DFT results

With r2SCAN+rVV10, we obtain for tetragonal Cu₂SrSiTe₄ [I-42m] a cell volume per atom of 28.3 Å³ per atom.